Computed values

Compound, Symmetry, System, Functional, DOS within ~0.4 eV of EF [states/eV per atom]
ordered NbWSe2.5Te1.5, "P1, #1", "Bi_{Te} (site 3 of 3), 1 out of 6", r2SCAN+D3(BJ), 0.434
TiNb2Sb, "P4_2/mmc, #131", "neutral Sb_{Ti}, 32-atom simulation cell", HSE12, 0.546
ordered Sr0.5Ca0.5Pt4B, "P-31m, #162", "neutral V_{Pt} (13-fold site), 36-atom simulation cell", DFT-HSE06, 0.326
Au2SnBi2, "P-1, #2", -, DFT-PBEsol, 0.425